PaPu2Zn6 [R-3m] by DFT-r2SCAN => size of the spin moment per protactinium atom with spin-orbit interaction included 0.78 Bohr magnetons, size of the spin moment per plutonium atom with spin-orbit interaction included 4.76 Bohr magnetons, total spin magnetization with SOC 11.92 μB per formula unit
K3Zn2F8 [R-3m] by DFT-HSE06 => max abs(m) in F atomic spheres 0.12 Bohr magnetons
Na3InCl6 [P-31c] by r²SCAN+rVV10 shifted to the HSE06 gap => direct absorption onset at α = 1 μm⁻¹ 5.44 eV, calculated absorption onset relative to the band gap 0.05 eV, direct absorption onset at α = 10 μm⁻¹ 5.66 eV, absorption coefficient at 589 nm from direct transitions 0.00 per μm, ideal PCE at 0.5 μm absorber thickness (direct transitions only) 0.0 %
HfGe [Cmcm] by DFT-r2SCAN => real part of the relative permittivity at 633 nm 3.3, imaginary part of the relative permittivity at 633 nm 20
Mg6PtZn5 [P2/m] by DFT-r2SCAN => calculated electronic band gap 0.0 eV
C30H39N3O7 [P1] by r²SCAN+rVV10 => electron effective mass 13.00 m₀
W4Mo3 [C2/m] by DFT-r2SCAN => CIE L* 80, redness (a*) 0.00, CIELAB yellow-blue coordinate b* 2, colour coordinate C* (CIELAB) 2
LaMgIn6 [P4/mmm] by DFT-r2SCAN => abs(C_Q) for Mg 3.38 MHz, position of the highest-frequency peak in the magnesium NQR spectrum 1.02 MHz
Zr6FeNi [Amm2] by DFT-r2SCAN => average Bader volume of Zr 19.7 Å3, average Bader volume of Fe 21.4 Å3, average Bader volume of Ni 21.0 Å3
Fe2CrBr8 [Cm] by r²SCAN+U+rVV10 => cell volume per atom 29 Å3/atom
ScTaC2 [R-3m] by DFT-r2SCAN => cell volume per atom 12 Å3/atom
Zr5In [P-62m] by DFT-r2SCAN => In-site V_zz -0.38 ×10²¹ V/m², EFG asymmetry parameter η at the In site 0.00, abs(C_Q) for In 7.10 MHz, position of the highest-frequency peak in the indium NQR spectrum 1.18 MHz
HfVFe [Imma] by DFT-r2SCAN => density of states at the Fermi level 0.61 per eV per atom
CsCaNpBr6 [P-31c] by r²SCAN+rVV10 => electron effective mass for density of states calculations 16 m₀, N_C (300 K) 1.6e+21 cm^-3, energy of the next same-spin conduction band above the lowest conduction band 0.00 eV, energy separation to the opposite-spin conduction band minimum 0.79 eV, hole DOS mass m_dh 11 m₀, effective density of states in the valence band at 300 K 8.7e+20 cm^-3
RuPt [Pmmn] by DFT-r2SCAN => CIE L* 91, redness (a*) 1, CIELAB yellow-blue coordinate b* 1, colour coordinate C* (CIELAB) 1
Cs3Sc2NpSe6 [C2/m] by DFT-HSE06 => calculated smallest direct gap 1.77 eV
PbAsF5 [P1] by DFT-r2SCAN => cell volume per atom 15 Å3/atom
Mg2Zr2C [R-3m] by DFT-r2SCAN => optical absorption per unit volume of a small spherical particle in water between 400 and 700 nm 22 μm²/μm³, optical absorption per unit volume of a small spherical particle in water between 700 and 1350 nm 3.2 μm²/μm³
dithallium oxide [R-3m] by r²SCAN+rVV10 => average Bader charge of Tl 0.59 e, average Bader charge of O -1.18 e
Zr8Ni3Ag [P4/mmm] by DFT-r2SCAN => cell volume per atom 19 Å3/atom
C17H13FO2 [P-1] by r²SCAN+rVV10 shifted to the HSE06 gap => direct absorption onset at α = 1 μm⁻¹ 3.38 eV, calculated absorption onset relative to the band gap 0.03 eV, direct absorption onset at α = 10 μm⁻¹ 3.44 eV, absorption coefficient at 589 nm from direct transitions 0.00 per μm, ideal PCE at 0.5 μm absorber thickness (direct transitions only) 1.6 %
BaMg6Ga4 [P-6m2] by DFT-r2SCAN => hyperbolic bandwidth 0.00 eV, average interband ε₂ between 800 and 2500 nm 47
MgPdAu2 [P4/mmm] by DFT-r2SCAN => average Bader volume of Mg 5.5 Å3, average Bader volume of Pd 18.2 Å3, average Bader volume of Au 20.9 Å3
C9H13ClN2O5 [P-1] by r²SCAN+rVV10 shifted to the HSE06 gap => long-wavelength refractive index 1.68, optical dielectric constant 2.82, refractive index at 589 nm 1.71, zero-frequency electronic birefringence Δn(0) 0.217, 589 nm birefringence 0.244, ν_d 30